DFT results

Within DFT (PBEsol), In2Al5GaB2P10 [Cm] is found to have a mean distance from Ga to its 4 nearest neighbours of 2.342 Å and a mean distance from Al to its 4 nearest neighbours of 2.345 Å.